Task: estimate the r2SCAN+rVV10 result for a sheet of MoS2 (-0.5% biaxial strain in its plane).
Answer: calculated Eg 0.0 eV

Q: What does DFT (r2SCAN) give for GaAlN2 [P3m1]?
A: The calculated Eg is 3.3 eV.

Task: estimate the HSE06@PBE result for Sn3N4 [P31c].
Answer: calculated Eg 1.4 eV
As measured, Sn3N4 (γ, spinel, Fd-3m) has a band gap of 1.6 eV (direct, approximate).

Task: estimate the HSEsol result for a 2D sheet of WMoSe4 (remark: doubtful: the step to a band edge, which was taken from another method's bands, may not hold here).
Answer: calculated Eg 0.3 eV

Task: estimate the HSE06@PBE result for wurtzite cadmium sulfide [P63mc, #186] (-2.4% biaxial strain in the (0001) plane, other dimensions held).
Answer: calculated Eg 2.1 eV
Experimentally, unstrained CdS (P63mc) has a band gap of 2.42 eV (bulk).

Q: What does HSE06@PBE give for a 2D sheet of Sn3S4Se2?
A: The calculated Eg is 1.8 eV.

Q: What does BLYP give for MgCd2SeTe2 [P3m1] (-2.4% uniaxial strain along [1-100], other dimensions held)?
A: The calculated Eg is 0.6 eV.

Task: estimate the HSE06@PBE result for Ge3Si5 [Cm, #8] (at 6 GPa).
Answer: calculated Eg 0.8 eV

Task: estimate the PBE0@PBE result for lithium gallate (LiGaO2) [R-3m, #166] (on the lattice of LiInO2).
Answer: calculated Eg 4.4 eV
In the lab, unstrained LiGaO2 (Pna21) shows a band gap of 5.2 eV.

Task: estimate the hybrid DFT (HSE06) result for a 2D sheet of SnAs2Se4 (remark: doubtful: the step to a band edge, which was taken from another method's bands, may not hold here).
Answer: calculated Eg 0.4 eV

Task: estimate the DFT (PBEsol) result for In6AsSb5 [P3m1] (+3% biaxial strain in the (0001) plane, other dimensions held).
Answer: calculated Eg 0.0 eV

Task: estimate the DFT (r2SCAN) result for Mg2ZnO3 [I4/mmm, #139] (+1.5% shear strain between [001] and [110]).
Answer: calculated Eg 3.1 eV

Q: What does GW (G0W0@PBE) give for InSc3N4 [P-6m2, #187]?
A: The calculated Eg is 2.0 eV.

Task: estimate the HSE06@PBE result for CdZnGeO4 [Imma, #74].
Answer: calculated Eg 2.2 eV

Task: estimate the DFT (PBE) result for Ti4NbN5 [R-3m, #166] (+1.5% uniaxial strain along [0001]).
Answer: calculated Eg 0.0 eV

Q: What does DFT (r2SCAN) give for MgZn6O7 [C2/m, #12] (on the lattice of CdZn6O7)?
A: The calculated Eg is 1.4 eV.